Formula, Case, Theory, Remark, Result
"hydroxylated (101) surface of α-cristobalite SiO2, 4.9 OH nm⁻², all single silanols", "reaction O-TaCl4* + GeH4 → O-TaHCl3* + GeH3Cl (ligand swap with a co-reactant; following O-H* + TaCl5 → O-TaCl4* + HCl; the grafted Ta is bonded to one O and one OH of the surface), 1.63 nm² surface cell", ωB97M-V//r²SCAN+rVV10, not checked against measurements, "adsorption energy before reaction (negative if bound) -0.31 eV; E(separated products) − E(separated reactants) 0.83 eV; energy change from the separated reactants to the separated products, at the energetically preferred site found 0.67 eV; product-complex energy relative to the separated reactants (products adsorbed, not yet desorbed) 0.32 eV; E_des (product) 0.51 eV"
"Si(111), with one H on each top Si atom", "etch step (*Si)3Si• + CCl4(g) → (*Si)3SiCl + CCl3(g) (the dangling bond taking Cl from CCl4), 1.15 nm² cell", r²SCAN+rVV10, not checked against measurements, reactant adsorption energy (negative if bound) -0.38 eV; net energy change from isolated reactants to isolated products -1.48 eV; adsorbed product complex energy with respect to the isolated reactants -1.74 eV; energy required to desorb the volatile reaction product 0.26 eV